Computed values

compound & symmetry & functional & result \\
\hline
Tl2TeI4Cl2 & C2/m & r2SCAN+rVV10 & hole mass (at 2° from c) 1.3 m_e; hole mass (along b) 1.5 m_e; hole mass (at 2° from the normal to the bc plane) 7.3 m_e \\
C6H12O & Pc & r2SCAN+rVV10 & distance to the next valence band 0.00 eV \\
NaAcTiO4 & P4/nmm & DFT-r2SCAN & electrons per atom (filled shells, Ac 6d) 1.1; band centre from the valence band top (filled shells, Ac 6d) -2.01 eV; electrons per atom (filled shells, Ac 5f) 0.4; band centre from the valence band top (filled shells, Ac 5f) -1.56 eV; electrons per atom (filled shells, Ti 3d) 2.0; band centre from the valence band top (filled shells, Ti 3d) -2.97 eV \\
Ca3YSb2 & Immm & r2SCAN+rVV10 & volume 31 Å³ per atom \\
Ti3Fe8Sn & R3m & DFT-r2SCAN & computed band gap 0.0 eV \\
Ba4YNp3O12 & C2/m & DFT-r2SCAN & electron mass (at 18° from c) 16 m_e; electron mass (at 18° from the normal to the bc plane) 24 m_e; electron mass (along b) 39 m_e \\
Ca2Ir2Ge2B & C2/m & DFT-r2SCAN & field gradient Vzz (Ca) 0.79 ×10²¹ V/m²; field gradient's asymmetry (Ca) 0.57; quadrupole coupling size (Ca) 0.784 MHz; highest NQR line (Ca) 0.162 MHz; field gradient Vzz (Ge) 9.68 ×10²¹ V/m²; field gradient's asymmetry (Ge) 0.73 \\
AlTi2VO6 & P1 & r2SCAN+U & net moment 0.0 μB per atom \\
Ag3ThI8 & R-3m & r2SCAN+rVV10 & energy of formation -0.7 eV per atom \\
YMg3Zn8 & R3m & DFT-r2SCAN & mean Bader charge (Y) 1.47 e; mean Bader charge (Mg) 1.53 e; mean Bader charge (Zn) -0.76 e \\
Ru2RhAl3 & Cmmm & DFT-r2SCAN & nearest neighbours (Ru–Al) 2.56 Å; nearest neighbours (Rh–Al) 2.58 Å \\
Y2Rh3PdIn2 & P3m1 & DFT-r2SCAN & states at the Fermi level per eV per atom of its element (Y 4d) 0.57; states at the Fermi level per eV per atom of its element (Rh 4d) 0.48; states at the Fermi level per eV per atom of its element (Pd 4d) 0.14; states at the Fermi level per eV per atom of its element (In 5s) 0.053; states at the Fermi level per eV per atom of its element (In 5p) 0.43 \\
BiFeSbO6 & P312 & r2SCAN+U & permittivity at 633 nm (ε1) 3.6; permittivity at 633 nm (ε2) 1.5 \\
Ba2MnS3F2 & Pnma & DFT-r2SCAN & bulk over shear modulus 3.57; longitudinal sound speed 3.75 km/s; transverse sound speed 1.69 km/s; mean sound speed 1.91 km/s; Debye temperature 201 K; minimum lattice thermal conductivity 0.49 W/(m K) \\
PdAg4Au2 & Cmmm & DFT-r2SCAN & colour CIELAB (L*) 82; colour CIELAB (a*) 3; colour CIELAB (b*) 10; colour CIELAB (C*) 10 \\
C11H11ClNO5Re & Pc & r2SCAN+rVV10 & field gradient Vzz (N) -5.56 ×10²¹ V/m²; field gradient's asymmetry (N) 0.07; quadrupole coupling size (N) 2.75 MHz; highest NQR line (N) 2.11 MHz; field gradient Vzz (Re) -17.5 ×10²¹ V/m²; field gradient's asymmetry (Re) 0.98 \\